Calculated properties

HSE06 on r2SCAN geometries gives an In atom (bonded to 5 O at 2.04 to 2.23 Å) (the higher in coupling of 2 such) in amorphous InGaZnO4 with a low mass density of 4.75 g cm⁻³ (defect-free, quenched sample 8) (remark: such values missed their lab check, which had only other elements; a learned potential made the glass) a quadrupole coupling C_Q of ¹¹⁵In of 201 MHz. HSE06 on r2SCAN geometries gives an In atom (bonded to 5 O at 2.04 to 2.22 Å) (the lower in coupling of 2 such) in amorphous form of In2O3 (defect-free, quenched sample 1) (remark: such values missed their lab check, which had only other elements; a learned potential made the glass; the sign means little, as η is near 1) a quadrupole coupling C_Q of ¹¹⁵In of -230 MHz. HSE06 on r2SCAN geometries gives an In atom (neighbours O at 2.04, 2.09, 2.13, 2.19 and 2.37 Å; nearest metal In at 3.24 Å; 2.88 Å from the defect) at interstitial H (charge +1; as a hydroxyl; nearest metals In at 2.5 Å, In at 2.7 Å, In at 2.7 Å, In at 2.9 Å and In at 3.2 Å) in amorphous In-Ga oxide (In:Ga = 3:1) (remark: such values missed their lab check, which had only other elements; a learned potential made the glass) a quadrupole coupling C_Q of ¹¹⁵In of -109 MHz and a field-gradient asymmetry η of 0.66. HSE06 on r2SCAN geometries gives an In atom (bonded to 4 O and 1 H; to 5 O without the defect; 2.31 Å from the defect) at an O vacancy holding one H (charge -1; as H on metal; the missing O was bonded to 2 In and 2 Zn; nearest metals Zn at 1.5 Å, Zn at 2.1 Å, In at 2.5 Å, In at 2.5 Å and In at 2.9 Å) in a-InGaZnO (In:Ga:Zn = 2:1:1) (remark: such values missed their lab check, which had only other elements; a learned potential made the glass; it may ionize in a larger cell; metals trap two of the electrons, and in HSE06 such forms are almost never as stable as charge +1; includes a lasting rearrangement of the glass) a quadrupole coupling C_Q of ¹¹⁵In of -166 MHz. HSE06 on r2SCAN geometries predicts that an In atom (bonded to 5 O; 3.99 Å from the defect) at interstitial H (charge -1; as a hydroxyl; nearest metals In at 2.6 Å, Ga at 2.6 Å, In at 2.6 Å, Ga at 2.9 Å and Ga at 3.3 Å) in a-InGaZnO (In:Ga:Zn = 1:2:1) (remark: such values missed their lab check, which had only other elements; a learned potential made the glass; metals trap two of the electrons, and in HSE06 such forms are almost never as stable as charge +1; includes a lasting rearrangement of the glass) has a quadrupole coupling C_Q of ¹¹⁵In of -167 MHz. LAK on r2SCAN geometries gives an In atom (bonded to 6 O; to 5 O without the defect; 3.85 Å from the defect) at an O vacancy holding one H (charge -1; as H on metal; the missing O was bonded to 3 In; nearest metals In at 2.1 Å, In at 2.2 Å, In at 2.3 Å, In at 2.6 Å and In at 3.6 Å) in a-InGaZnO (In:Ga:Zn = 10:1:1) (remark: such values missed their lab check, which had only other elements; a learned potential made the glass; it may ionize in a larger cell; metals trap two of the electrons, and in HSE06 such forms are almost never as stable as charge +1) a quadrupole coupling C_Q of ¹¹⁵In of 192 MHz. HSE06 on r2SCAN geometries gives an In atom (bonded to 6 O; to 5 O without the defect; 3.93 Å from the defect) at an O vacancy holding one H (charge -1; as H on metal; the missing O was bonded to 1 In, 1 Ga and 1 Zn; nearest metals Zn at 1.8 Å, In at 1.8 Å, In at 2.8 Å, In at 2.9 Å and Ga at 3.1 Å) in a-InGaZnO (In:Ga:Zn = 4:2:3) (remark: such values missed their lab check, which had only other elements; a learned potential made the glass; metals trap two of the electrons, and in HSE06 such forms are almost never as stable as charge +1) a quadrupole coupling C_Q of ¹¹⁵In of -140 MHz. r2SCAN predicts that an In atom (bonded to 5 O; 2.92 Å from the defect) at interstitial H (charge -1; as H on metal; nearest metals In at 1.9 Å, In at 2.0 Å, Ga at 2.6 Å, In at 2.9 Å and Ga at 3.4 Å) in a-InGaO (In:Ga = 1:1) (remark: such values missed their lab check, which had only other elements; a learned potential made the glass; usually not the lowest form at this charge; includes a lasting rearrangement of the glass) has a quadrupole coupling C_Q of ¹¹⁵In of 339 MHz and a field-gradient asymmetry η of 0.40.